- SrGa$_3$(BO$_3$)$_4$(10$\bar{1}$1) slab (R32), terminated by a half layer of O, with O and Ga beneath and, on the other side, terminated by a half layer of O, with O, O and B beneath: r2SCAN mean surface energy 0.53 J/m², mean tensile surface stress averaged over directions 1.4 N/m
- Ta3VO8 (Cm), (20-1) surface, ending in TaO over O and, on the other side, ending in V over O: r2SCAN mean surface energy 1.05 J/m², mean tensile surface stress averaged over directions 0.6 N/m